Calculated properties

We ran ωB97M-V//ωB97X-D3(BJ) on cleavage of free PHBr$_{2}$⁺ into PBr$_{2}$ and H with the charge retained on the H fragment (remark: not checked against measurements) and found that its dissociation energy at 0 K is 7.12 eV.

We ran ωB97M-V//ωB97X-D3(BJ) on the gas-phase dissociation GeCl3(NHMe)⁻ → GeCl3 + NHMe⁻ (remark: not checked against measurements) and found that its dissociation energy at 0 K is 4.36 eV.

When gas-phase cleavage of the parent ion AsCl$_{3}$⁺ into the fragment ion AsCl$_{2}$⁺ and atomic Cl is calculated with ωB97M-V//ωB97X-D3(BJ) (remark: not checked against measurements), the dissociation energy at 0 K is 1.39 eV.

When the gas-phase dissociation TeH(vinyl)⁻ → Te(vinyl)⁻ + H is calculated with ωB97M-V//ωB97X-D3(BJ) (remark: not checked against measurements; the ion is at best metastable), the dissociation energy at 0 K is 0.42 eV.